With HSE, we obtain for W on Ga's site in InGaZnO4 [P2/m] (Ga and Zn ordered in rows, charge +2, spin 1/2, about Cs symmetry, nucleus: In with 6 O at 2.15 to 2.32 Å, 3.73 Å from the atom with the most spin) (remark: sensitive to the k-mesh; the isotropic part lacks core polarization) a ¹¹⁵In isotropic hyperfine constant of 79.2 MHz and an axial hyperfine parameter b for indium-115 (with A∥ = a + 2b) of 3.92 MHz.

With HSE, we obtain for a nearest-neighbor In$_{Hf}$–N$_{O}$ pair in m-hafnium oxide (charge -1, spin 1/2, on the O site with 3 Hf at a mean 2.08 Å, about C1 symmetry, nucleus: In with 1 N at 2.11 Å and 5 O at 2.11 to 2.26 Å, part of the defect, 2.11 Å from the atom with the most spin) (remark: this charge is never the stable one; the isotropic part lacks core polarization) a ¹¹⁵In isotropic hyperfine constant of -220 MHz and an axial hyperfine parameter b for indium-115 (with A∥ = a + 2b) of 4.07 MHz.

Calculations on a nearest-neighbor Ga$_{In}$–O$_{i}$ pair in c-indium oxide (charge +1, spin 1/2, on the In site with 6 O at a mean 2.19 Å, about C1 symmetry, nucleus: In with 5 O at 2.07 to 2.20 Å, 2.96 Å from the atom with the most spin) with r²SCAN on HSE06 geometries (remark: the isotropic part lacks core polarization) yield a ¹¹⁵In isotropic hyperfine constant of -14.0 MHz and an axial hyperfine parameter b for indium-115 (with A∥ = a + 2b) of 2.67 MHz.

Calculations on a nearest-neighbor O$_{P}$–Si$_{In}$ pair in indium phosphide (InP) (charge +1, spin 1/2, about Cs symmetry, nucleus: In with 4 P at 2.55 to 2.59 Å, 4.19 Å from the atom with the most spin, mean of 2 alike) with PBEsol on HSE06 geometries (remark: this charge is never the stable one; the isotropic part lacks core polarization) yield a ¹¹⁵In isotropic hyperfine constant of 67.4 MHz and an axial hyperfine parameter b for indium-115 (with A∥ = a + 2b) of 2.63 MHz.